With GW (G0W0 from r2SCAN), we obtain for BaGa4O7 (P63/m) a calculated lowest direct bandgap of 5.68 eV, a quasiparticle residue at the top of the valence band of 0.78, a quasi-particle pole strength at the conduction band bottom of 0.85, a calculated E$_{g}$ (with SOC) of 5.62 eV and a calculated direct band gap with SOC of 5.67 eV.
Calculations on δ-Er$_{2}$S$_{3}$ (P2$_{1}$/m, No. 11) with DFT (r2SCAN) yield a mean Bader basin volume V$_{Bader}$ of Er of 14.9 Å³ and a mean Bader basin volume V$_{Bader}$ of S of 28.5 Å³.
Calculations on NaPr$_{2}$(SO$_{4}$)$_{2}$F$_{3}$ (C2/c, No. 15) with DFT (r2SCAN) yield a F 2p electron count per atom (filled states) of 5.6 and a mean energy of the filled fluorine 2p states measured from the valence band edge of -2.54 eV.
With DFT (r2SCAN), we obtain for PdPt$_{3}$Cu$_{2}$ (Fddd, No. 70) a formation energy of -0.12 eV per atom.